rev-vdW-DF2 gives TaCl5/Si-terminated TaSi2(10-12) with an H precoverage of 13.8 nm⁻² (supercell area of 1.53 nm²) an adsorbate net charge from Bader charge analysis of -0.17 e, an adsorbate-induced work function change of 0.47 eV and a highest unscaled harmonic adsorbate frequency ω_max of 384 1/cm. ωB97M-V/SMD//B3LYP-D4 with 12 explicit outer waters predicts that the aqueous equilibrium [Cu(H2O)4]⁺ + C6H18N4 ⇌ [Cu(C6H18N4)]⁺ + 4 H2O (ligand, in any protonation state: triethylenetetramine) (remark: this method missed its lab check; the method's mean absolute error on like measurements is 2.5 log units) has a log10 K_assoc at T = 25 °C of 14.4 and a standard molar Gibbs energy of reaction at 25 °C of -82.5 kJ mol⁻¹. LAK on r²SCAN geometries gives an O atom (bonded to 2 In and 1 Zn; 2.62 Å from the defect) at interstitial H (charge -1; as a hydroxyl; nearest metals Zn at 2.5 Å, Zn at 2.6 Å, In at 2.8 Å, Ga at 2.9 Å and Zn at 3.1 Å) in amorphous InGaZnO4 of low density (5.24 g/cm³) (remark: such values missed their lab check; a learned potential made the glass; the structure isn't a minimum in HSE06; metals trap two of the electrons, and in HSE06 such forms are almost never as stable as charge +1) an electric quadrupole coupling constant C_Q of the O-17 nucleus of 4.15 MHz. r²SCAN+rVV10 on r²SCAN geometries predicts that cleavage fracture on a (111) plane decorated with As_Ir substitutional defects in cubic Ir (iridium) (Fm-3m, no. 225) (As areal density 3.91 nm⁻², i.e. 1 per 4 in-plane primitive cells, uncharged cell, interlayer spacing 2.22 Å at the cut) (remark: not checked against measurements) has an ideal work of separation to form two relaxed surfaces of 4.74 J m⁻². HISS predicts that an O vacancy near the interface of amorphous La2O3 on amorphous SiO2 (0.1 Å into the amorphous SiO2 from interface 2, at a site bonded to 2 La + 1 Si, Fermi level at the VBM of amorphous La2O3, against O2 molecules) (remark: one site in one model; not converged with the cell's size; not checked against measurements) has an E_form(q = +1) of 2.39 eV and an E_form(q = 0) of 5.58 eV. DFT (LDA) gives polar orthorhombic Hf0.5Zr0.5O2 (space group Pca2_1) with 6.25% of the cations replaced by La and 6.25% by Ta ((001) film biaxially strained by -2%, one Hf14Zr14La2Ta2O64 SQS, P reversal in 32 f.u., lowest path found, path unconstrained) (remark: not checked against measurements) a ΔE_sw (switching barrier) of 15.1 meV per formula unit. ωB97X-D3(BJ) predicts that ZrF4 + SiH2Cl2 → ZrHF3 + SiHCl2F (gas-phase ligand exchange) has a newly formed Zr–H bond distance in product 1 of 1.85 angstrom, a Mayer bond order (MBO) of the newly formed Zr–H bond in the first product of 0.97, a Hirshfeld partial charge on the Zr atom of the first product of 0.95 e, a distance between the newly bonded Si and F atoms in the second product of 1.59 angstrom, a MBO of the newly formed Si–F bond in product 2 of 1.15 and a Si Hirshfeld charge (product 2) of 0.43 e. DFT-HSE06 gives an yttrium–vacancy defect pair (Y_Al–V_Al) in corundum (alumina) (charge 0, spin 1/2, about C1 symmetry, nucleus: Al with 6 O at 1.86 to 1.97 Å, part of the defect, 3.64 Å from the atom with the most spin) (remark: a lower, rearranged state exists; the isotropic part lacks core polarization) a ²⁷Al isotropic hyperfine coupling constant of -0.47 MHz and a ²⁷Al dipolar hyperfine coupling b (A_∥ = a_iso + 2b) of 0.39 MHz. HSE06 on r²SCAN geometries gives a Zn atom (bonded to 4 O; 3.89 Å from the defect) at an O vacancy holding one H (charge -1; as H on metal; the missing O was bonded to 2 Ga and 1 Zn; nearest metals Ga at 1.6 Å, Zn at 1.8 Å, Ga at 3.1 Å, Zn at 3.4 Å and Ga at 3.5 Å) in amorphous ternary oxide containing gallium and zinc in a mole ratio of 2 to 1 (remark: such values missed their lab check; a learned potential made the glass; metals trap two of the electrons) a ⁶⁷Zn quadrupolar coupling constant C_Q of 16.8 MHz. ωB97M-V/SMD//B3LYP-D4 gives the aqueous cleavage of the Ge-Si bond of GeH3-SiH3 (a cluster model of SiGe) by HF with H3O⁺ (3 further explicit waters, etchant at 1 mol/L, its parts already together, direct path with no adduct) (remark: this method missed its lab check; the change with temperature is unreliable; ωB97M-V's barriers for Ge and SiGe are far above those from measured etch rates) an effective activation Gibbs energy at 80 °C (maximum rise above the lowest preceding minimum, reactants included) of 199.6 kJ mol⁻¹ and a log10(k_Eyring/s⁻¹) per bond at 80 °C with 1 mol/L pre-associated etchant of -16.7. rev-vdW-DF2//r²SCAN+rVV10 predicts that the reaction H(g) + H* → H2(g) (abstraction by a radical) at a surface N atom on hydrogen-covered InN(000-1) (75% H coverage of the top-layer atoms, lateral cell area 1.30 nm²) (remark: r2SCAN+rVV10 missed its lab check on barriers; a lower path may exist) has an activation energy with respect to the adsorbed reactant of 0.26 eV, an E_TS − E(separated reactants) of 0.02 eV, a barrier for the back reaction of the adsorbed products of 0.17 eV and an overall kinetic barrier for reaction and desorption (largest cumulative climb between any state and a later one) of 0.26 eV. DFT-r2SCAN predicts that an O atom (bonded to 1 In, 1 Ga and 2 Zn; 2.65 Å from the defect) at an O vacancy holding one H (charge -1; as H on metal; the missing O was bonded to 1 In and 3 Zn; nearest metals In at 1.6 Å, Zn at 2.0 Å, Zn at 2.0 Å, Zn at 2.2 Å and Zn at 3.1 Å) in amorphous In-Ga-Zn oxide (In:Ga:Zn = 2:1:3) (remark: such values missed their lab check; a learned potential made the glass; it may ionize in a larger cell; metals trap two of the electrons, and in HSE06 such forms are almost never as stable as charge +1; the sign means little, as η is near 1) has an electric quadrupole coupling constant C_Q of the O-17 nucleus of 3.01 MHz and an electric-field-gradient (EFG) asymmetry η of 0.94. ωB97M-V/SMD//B3LYP-D4 with no outer waters predicts that [Co(C6H6NO6)(H2O)2]− in water (distorted octahedral, quartet, ligand bound by 1 amine N and 3 carboxyl O; ligand, in any protonation state: nitrilotriacetate) has a Wiberg bond order, Co–carboxyl O (minimum) of 0.19, a highest Co–O(carboxyl) Wiberg bond order of 0.20, a WBI of the Co–N bond to the ligand's amino group of 0.16, a lowest Co–OH2 Wiberg bond index of 0.10 and a WBI_max(Co–OH₂) of 0.15. LAK on r²SCAN geometries gives an In atom (with a share of the trapped electrons; neighbours O at 2.16, 2.16 and 2.17 Å; nearest metal Zn at 2.63 Å; 4.05 Å from the defect) at an O vacancy holding one H (charge -1; as H on metal; the missing O was bonded to 1 In, 1 Ga and 1 Zn; nearest metals Ga at 1.7 Å, In at 2.0 Å, Zn at 2.2 Å, Ga at 3.2 Å and Ga at 3.7 Å) in amorphous In-Ga-Zn oxide (In:Ga:Zn = 1:4:1) (remark: such values missed their lab check, which had only other elements; a learned potential made the glass; metals trap two of the electrons, and in HSE06 such forms are almost never as stable as charge +1) a ¹¹⁵In quadrupolar coupling constant C_Q of -312 MHz and an electric-field-gradient (EFG) asymmetry η of 0.62. PBEsol on HSE06 geometries predicts that silver at the titanium position (Ag_Ti) in antiferrodistortive strontium titanate (charge 0, spin 1/2, about C1 symmetry, nucleus: O with 1 Ag at 1.97 Å, 1 Ti at 2.03 Å and 3 Sr at 2.60 to 2.77 Å, 1.97 Å from the atom with the most spin) (remark: this charge is never the stable one; some of the distortion may be the host's own) has an a_iso(¹⁷O) of -13.5 MHz, an electron–nuclear dipolar coupling constant T for ¹⁷O (A∥ = A_iso + 2T) of -6.65 MHz, an oxygen-17 quadrupole coupling constant (QCC) of -8.55 MHz and a spin density integrated over the atom's Voronoi cell of 0.039 electrons. r²SCAN+rVV10//rev-vdW-DF2 gives an adlayer of MoCp on Si-terminated Mo5Si3(110) (supercell area of 1.01 nm²) (remark: not checked against measurements; a forced packing, past saturation; may be too high, as it was run without spin) an E_form per adsorbate (mean, 5.0 nm⁻², reference states Mo(s), CH4(g), H2(g)) of 6.24 eV.